When LiH3O2 (space group C2/m) (+1.5% biaxial strain in the (001) plane, other dimensions held) is calculated with LDA, the E$_{strain}$ is 1.125 meV atom⁻¹ and the average in-plane stress (σ$_{xx}$ + σ$_{yy}$)/2 (tensile > 0) is 1.732 GPa.
When Co2Pt (space group Cmcm) (-2.4% uniaxial strain along [100]) is calculated with LDA, the E$_{strain}$ is 5.570 meV atom⁻¹ and the longitudinal stress in uniaxial tension (+) or compression (−) is -6.405 GPa.
We ran PET-OMAD-S (machine-learned potential) on Al$_7$Mo$_6$ (space group R$\bar{3}$m, #166) (uniaxial [0001] strain of -2%) and found that its E$_{strain}$ is 6.224 meV atom⁻¹ and its longitudinal stress in uniaxial tension (+) or compression (−) is -6.886 GPa.
We ran PET-OMat-S (machine-learned potential) on Ag$_3$CuTi$_4$Zr$_4$ (space group Cm, #8) (biaxially strained by -1.5% in the (010) plane) and found that its E$_{strain}$ is 3.777 meV atom⁻¹ and its average in-plane stress (σ$_{xx}$ + σ$_{yy}$)/2 (tensile > 0) is -2.127 GPa.
When CuCdGe2As4 (space group I-4) (+2.4% biaxial strain in the (001) plane) is calculated with PBEsol, the E$_{strain}$ is 5.553 meV atom⁻¹ and the average in-plane stress (σ$_{xx}$ + σ$_{yy}$)/2 (tensile > 0) is 1.510 GPa.
We ran r2SCAN on ordered HfSn$_{0.5}$Ge$_{0.5}$O$_4$ (space group I$\bar{4}$m2, #119) (applied [110]–[001] shear of +2.25%) and found that its E$_{strain}$ is 1.352 meV atom⁻¹ and its shearing stress (τ) is 1.538 GPa.
We ran MACE-MPA-0 (machine-learned potential) on BaVNiP2 (space group I-4m2) (-2% biaxial strain in the (001) plane) and found that its E$_{strain}$ is 6.194 meV atom⁻¹ and its average in-plane stress (σ$_{xx}$ + σ$_{yy}$)/2 (tensile > 0) is -2.630 GPa.
When N$_2$NbTi (space group P4/mmm, #123) (biaxially strained by -1.6% in the (001) plane) is calculated with LDA (remark: doubtful), the E$_{strain}$ is 13.46 meV atom⁻¹.
We ran PET-OMAD-S (machine-learned potential) on Au$_3$In$_2$Ni$_4$ (space group C2/m, #12) (biaxially strained by +1% in the (001) plane) and found that its E$_{strain}$ is 1.979 meV atom⁻¹ and its average in-plane stress (σ$_{xx}$ + σ$_{yy}$)/2 (tensile > 0) is 2.166 GPa.
When ordered Ga$_{0.25}$In$_{0.25}$Al$_{0.5}$N (space group C2/m, #12) (uniaxial [001] strain of +1.5%) is calculated with r2SCAN, the E$_{strain}$ is 2.066 meV atom⁻¹ and the longitudinal stress in uniaxial tension (+) or compression (−) is 4.473 GPa.
When Al$_2$B$_6$Cr$_6$Ga (space group C2/m, #12) (biaxially strained by +3% in the (100) plane) is calculated with PET-MAD-S 1.6 (machine-learned potential), the E$_{strain}$ is 23.41 meV atom⁻¹ and the average in-plane stress (σ$_{xx}$ + σ$_{yy}$)/2 (tensile > 0) is 12.71 GPa.
When AlGa$_6$La (space group P4/mmm, #123) (uniaxial [110] strain of +1%) is calculated with PET-OMat-S (machine-learned potential), the E$_{strain}$ is 0.184 meV atom⁻¹ and the longitudinal stress in uniaxial tension (+) or compression (−) is 0.267 GPa.
When GaMgZn$_2$ (space group Pmma, #51) (uniaxial [001] strain of -1%) is calculated with MACE-MPA-0 (machine-learned potential), the E$_{strain}$ is 0.253 meV atom⁻¹ and the longitudinal stress in uniaxial tension (+) or compression (−) is -0.467 GPa.
We ran EAM (force field) on Co3CuAl3 (space group R3m) (+3% uniaxial strain along [0001], other dimensions held) (remark: doubtful: it relaxed to a cell whose proportions differ from the given one's by over 8%) and found that its E$_{strain}$ is 5.674 meV atom⁻¹ and its longitudinal stress in uniaxial tension (+) or compression (−) is 4.251 GPa.
We ran r2SCAN on Ni4TiZrHfAs3P (space group Pm) ((001) in-plane biaxial strain of -1%) and found that its E$_{strain}$ is 2.638 meV atom⁻¹ and its average in-plane stress (σ$_{xx}$ + σ$_{yy}$)/2 (tensile > 0) is -2.705 GPa.
We ran MACE-MPA-0 (machine-learned potential) on cubic titanium trialuminide (biaxially strained by -0.75% in the (001) plane) and found that its E$_{strain}$ is 1.032 meV atom⁻¹ and its average in-plane stress (σ$_{xx}$ + σ$_{yy}$)/2 (tensile > 0) is -1.443 GPa.
When O1-nickel dioxide (applied [11$\bar{2}$0]–[1$\bar{1}$00] shear of +1.12%) is calculated with r²SCAN+rVV10, the E$_{strain}$ is 0.561 meV atom⁻¹ and the shearing stress (τ) is 1.678 GPa.
When ordered In$_{0.8}$Al$_{0.2}$P$_{0.8}$Sb$_{0.2}$ (space group R3m, #160) (uniaxial [0001] strain of +0.5%) is calculated with MACE-MPA-0 (machine-learned potential), the E$_{strain}$ is 0.186 meV atom⁻¹ and the longitudinal stress in uniaxial tension (+) or compression (−) is 0.441 GPa.
We ran SevenNet-0 (machine-learned potential) on Au$_5$Mn (space group Pmmn, #59) (biaxially strained by -1.2% in the (100) plane) and found that its E$_{strain}$ is 0.747 meV atom⁻¹ and its average in-plane stress (σ$_{xx}$ + σ$_{yy}$)/2 (tensile > 0) is -0.564 GPa.
When Ba$_2$O$_{10}$P$_2$U (space group C2/m, #12) (+2.25% biaxial strain in (100), no Poisson relaxation) is calculated with r2SCAN, the E$_{strain}$ is 5.156 meV atom⁻¹ and the average in-plane stress (σ$_{xx}$ + σ$_{yy}$)/2 (tensile > 0) is 2.205 GPa.
When NO$_2$SrTa (space group Ima2, #46) (biaxially strained by -4.5% in the (001) plane) is calculated with PBEsol, the E$_{strain}$ is 71.94 meV atom⁻¹ and the average in-plane stress (σ$_{xx}$ + σ$_{yy}$)/2 (tensile > 0) is -17.84 GPa.
We ran PET-OMat-S (machine-learned potential) on InGeP (space group P3m1) (+0.75% biaxial strain in the (0001) plane) and found that its E$_{strain}$ is 1.126 meV atom⁻¹ and its average in-plane stress (σ$_{xx}$ + σ$_{yy}$)/2 (tensile > 0) is 0.925 GPa.
When Ag$_2$IrMn$_3$ (space group Pm, #6) (biaxially strained by -1% in the (001) plane) is calculated with CHGNet 0.3.0 (machine-learned potential) (remark: doubtful), the E$_{strain}$ is 1.169 meV atom⁻¹ and the average in-plane stress (σ$_{xx}$ + σ$_{yy}$)/2 (tensile > 0) is -1.225 GPa.
When α-strontium metasilicate (space group C2/c, #15) (+2.4% axial strain along [010] at fixed cross-section) is calculated with PET-OMat-S (machine-learned potential), the E$_{strain}$ is 2.731 meV atom⁻¹ and the longitudinal stress in uniaxial tension (+) or compression (−) is 2.313 GPa.
When Br$_4$CuIn (space group C2/m, #12) (biaxially strained by +1.2% in the (100) plane) is calculated with PET-MAD-S 1.6+D3(BJ) (machine-learned potential), the E$_{strain}$ is 1.633 meV atom⁻¹ and the average in-plane stress (σ$_{xx}$ + σ$_{yy}$)/2 (tensile > 0) is 0.820 GPa.
When Al$_2$MoRh$_3$ (space group P4/mmm, #123) (uniaxial [001] strain of +1.5%) is calculated with PBEsol, the E$_{strain}$ is 2.355 meV atom⁻¹ and the longitudinal stress in uniaxial tension (+) or compression (−) is 3.223 GPa.
We ran MACE-MPA-0 (machine-learned potential) on chalcopyrite CdSnAs2 (space group I-42d) (-1% uniaxial strain along [100]) and found that its E$_{strain}$ is 0.235 meV atom⁻¹ and its longitudinal stress in uniaxial tension (+) or compression (−) is -0.252 GPa.
We ran PET-OMat-S (machine-learned potential) on Al$_3$FeRu$_4$ (space group P4/mmm, #123) (uniaxial [001] strain of -2.25%) and found that its E$_{strain}$ is 4.207 meV atom⁻¹ and its longitudinal stress in uniaxial tension (+) or compression (−) is -4.611 GPa.
When ordered Sn$_{0.375}$Ge$_{0.3125}$Si$_{0.3125}$ (space group P3m1, #156) (biaxially strained by +2% in the (0001) plane) is calculated with r2SCAN, the E$_{strain}$ is 9.275 meV atom⁻¹ and the average in-plane stress (σ$_{xx}$ + σ$_{yy}$)/2 (tensile > 0) is 2.838 GPa.
We ran SevenNet-l3i5 (machine-learned potential) on GePdTi (space group P$\bar{6}$2m, #189) (uniaxial [0001] strain of +1.6%) and found that its E$_{strain}$ is 0.728 meV atom⁻¹ and its longitudinal stress in uniaxial tension (+) or compression (−) is 0.971 GPa.
We ran PET-OMat-S (machine-learned potential) on Mn$_3$NbTi$_2$ (space group P4/mmm, #123) (uniaxial [001] strain of -2.25%) and found that its E$_{strain}$ is 5.883 meV atom⁻¹ and its longitudinal stress in uniaxial tension (+) or compression (−) is -6.176 GPa.
When tungsten diarsenide (space group C2/m, #12) (biaxially strained by -1.2% in the (100) plane) is calculated with PET-MAD-S 1.6 (machine-learned potential), the E$_{strain}$ is 4.103 meV atom⁻¹ and the average in-plane stress (σ$_{xx}$ + σ$_{yy}$)/2 (tensile > 0) is -3.125 GPa.